Calculated properties

Q: What does hybrid DFT (HSE06) give for Au2NaPSe4 [#23] (at 1.5 GPa)?
A: The calculated band gap is 1.76 eV.

As measured, Si0.5Ge0.5 (alloy, amorphous) has an optical gap of 1.45 eV (film, hydrogenated a-Si,Ge:H, about 50 at.% Ge, glow discharge, Tauc plot).
Q: What does DFT (r2SCAN) give for zinc-blende SiGe [F-43m] (+1.2% shear strain between [001] and [110])?
A: The calculated band gap is 0.71 eV.